Simulation summary

Task: estimate the r2SCAN+rVV10 result for LiMgCdAlTe4 (space group I-4, tetragonal).
Answer: calculated band gap E_g 2.20 eV

Task: estimate the r2SCAN+D4 result for Hg2OCl2 (space group P2_1/c, monoclinic).
Answer: calculated band gap E_g 1.13 eV

Q: What does HSE06 give for Hf2O3S (space group P2_1/c, monoclinic)?
A: The calculated band gap E_g is 3.12 eV.

Task: estimate the HSE06 result for TlNbO3 (thallium niobate) (space group P4mm, tetragonal).
Answer: calculated band gap E_g 2.06 eV